Calculated properties

- rock-salt gallium(II) telluride: DFT (r2SCAN) density of states N(E) averaged over approximately EF ± 0.4 eV 0.398 states/eV per atom
- tetragonal Ga6CoBa in P4/mmm, no. 123, zinc dopant on a gallium site (Zn_Ga) (next to 5 Ga), 8.33% Zn: hybrid DFT (HSE06) density of states N(E) averaged over approximately EF ± 0.4 eV 0.353 states/eV per atom
- TiSi2 in P3212, Ca substituting for Ti, 1 in 9: hybrid DFT (HSE06) density of states N(E) averaged over approximately EF ± 0.4 eV 0.358 states/eV per atom
- cubic Fe3Ge in Pm-3m, no. 221, rhenium dopant on an iron site (Re_Fe), 16.7% Re: DFT (LDA) density of states N(E) averaged over approximately EF ± 0.4 eV 1.193 states/eV per atom, DOS spin polarization near EF -26.83 %, net μ_spin per cell 11.18 μ_B, maximum site-projected spin moment 2.260 μ_B
- NaCl-type scandium monoselenide, palladium dopant on a scandium site (Pd_Sc), 1 in 16: AM05 density of states N(E) averaged over approximately EF ± 0.4 eV 0.595 states/eV per atom
- AgBrCl, neutral bromine vacancy (V_Br) in a sheet, 36-atom cell: DFT (LDA) density of states N(E) averaged over approximately EF ± 0.4 eV 0.791 states/eV per atom
- triclinic Zr5N2 in P-1, no. 2, neutral oxygen interstitial (O_i), 28-atom cell: DFT (LDA) density of states N(E) averaged over approximately EF ± 0.4 eV 0.679 states/eV per atom
- cubic Rh12Ce4Si in Im-3m, no. 229: DFT (LDA) density of states N(E) averaged over approximately EF ± 0.4 eV 0.988 states/eV per atom
- cubic Laves phase Cr2Ta, platinum dopant on a tantalum site (Pt_Ta), 1 in 8: MS1 density of states N(E) averaged over approximately EF ± 0.4 eV 0.887 states/eV per atom
- SrLaAuIn in F-43m: hybrid DFT (HSE06) density of states N(E) averaged over approximately EF ± 0.4 eV 0.559 states/eV per atom
- tetragonal Ta3Si2 in P4/mbm, no. 127, neutral tantalum vacancy (V_Ta) (6-fold site), 30-atom cell: DFT (r2SCAN) density of states N(E) averaged over approximately EF ± 0.4 eV 0.390 states/eV per atom
- Cu3Au-type Ir3Ti, copper dopant on an iridium site (Cu_Ir), 1 in 24: DFT (r2SCAN) density of states N(E) averaged over approximately EF ± 0.4 eV 0.673 states/eV per atom
- tetragonal InPd4La2Ge3 in P-4m2, no. 115: DFT (r2SCAN) density of states N(E) averaged over approximately EF ± 0.4 eV 0.548 states/eV per atom
- cubic Al2Pd in Fm-3m, no. 225, iron dopant on an aluminum site (Fe_Al), 1 in 16: DFT (PBEsol) density of states N(E) averaged over approximately EF ± 0.4 eV 0.486 states/eV per atom, DOS spin polarization near EF -18.41 %, net μ_spin per cell 2.533 μ_B, maximum site-projected spin moment 2.765 μ_B
- Y8CP3Se3 in R-3m: DFT (PBEsol) density of states N(E) averaged over approximately EF ± 0.4 eV 0.488 states/eV per atom
- VCo3 in Pm-3m: DFT (LDA) density of states N(E) averaged over approximately EF ± 0.4 eV 1.044 states/eV per atom
- tetragonal PdPt2 in I4/mmm, no. 139: SCAN+rVV10 density of states N(E) averaged over approximately EF ± 0.4 eV 1.459 states/eV per atom
- rhombohedral SrSi2 (strontium disilicide) in R-3m, no. 166: hybrid DFT (HSE06) density of states N(E) averaged over approximately EF ± 0.4 eV 0.122 states/eV per atom
- monoclinic SnTaZr2Se8 in Pm, no. 6: r²SCAN+D3(BJ) density of states N(E) averaged over approximately EF ± 0.4 eV 0.227 states/eV per atom
- tetragonal AlCu2Ag in P4mm, no. 99, neutral copper vacancy (V_Cu) (9-fold site), 32-atom cell: DFT (PBEsol) density of states N(E) averaged over approximately EF ± 0.4 eV 0.278 states/eV per atom
- monoclinic Al3GaW3Ge2 in C2, no. 5, zinc dopant on an aluminum site (Zn_Al) (next to 3 Ga, 2 Ge and 5 W), 1 in 9: DFT (PBEsol) density of states N(E) averaged over approximately EF ± 0.4 eV 0.317 states/eV per atom
- monoclinic Zn5YMg7 in Cm, no. 8, neutral zinc vacancy (V_Zn) (12-fold site), 26-atom cell: hybrid DFT (HSE06) density of states N(E) averaged over approximately EF ± 0.4 eV 0.346 states/eV per atom
- tetragonal In2AuBaGe in I4mm, no. 107: r²SCAN+SOC density of states N(E) averaged over approximately EF ± 0.4 eV 0.322 states/eV per atom
- tetragonal GaNiZr4 in I422, no. 97: HSEsol density of states N(E) averaged over approximately EF ± 0.4 eV 0.842 states/eV per atom